DFT-r2SCAN run on hexagonal YbPtSn (P-62m) (remark: metallic, and in good metals electrons carry most of the heat) finished: Pugh's ratio B/G = 3.12, longitudinal acoustic velocity = 3.40 km/s, shear wave velocity = 1.61 km/s, average acoustic velocity = 1.81 km/s, θD = 194 K, κ_min = 0.48 W/mK